Calculations on U2NiZnSn2 in No. 187 ((0001) plane strained biaxially by +2%) with DFT-PBEsol yield a net magnetic moment μ of 0.9 Bohr magnetons per atom.
Calculations on L12 VRh3 ((001) plane strained biaxially by +0.8%) with hybrid DFT (HSE06) yield a theoretical energy gap of 0.0 eV.
Calculations on Ta5Mn4Co in No. 123 with DFT-PBEsol yield an average volume per atom of 14 Å3/atom.
Calculations on PtAuPb2 in No. 166 with SCAN+rVV10 yield a near-Fermi-level density of states (DOS, window half-width ≈ 0.2 eV) of 0.415 states/eV per atom, an average vF of 11.03 10⁵ m/s and an E − E(P-3m1) of 115.6 meV/atom.
Calculations on Au3Zn in Immm with MACE-MPA-0 (machine-learned potential) yield an E_form of -0.1 eV per atom.
With LAK, we obtain for ZrRuSi in Imm2 a near-Fermi-level density of states (DOS, window half-width ≈ 0.2 eV) of 0.827 states/eV per atom.
Calculations on Rb2Si2Se5 in No. 15 ((001) in-plane biaxial strain of -3.6%, no out-of-plane cell relaxation) with DFT (r2SCAN) yield a total energy per atom referenced to zero strain of 8.056 meV/atom and a mean biaxial stress (tension positive) of -1.248 GPa.
Calculations on Al3GaBP5 in No. 8 (+1% strain applied along the [001] axis) with hybrid DFT (HSE06) yield a theoretical minimum vertical band gap of 1.841 eV, a total energy per atom referenced to zero strain of 0.705 meV/atom and a stress along the uniaxial loading direction (positive for tension) of 1.251 GPa.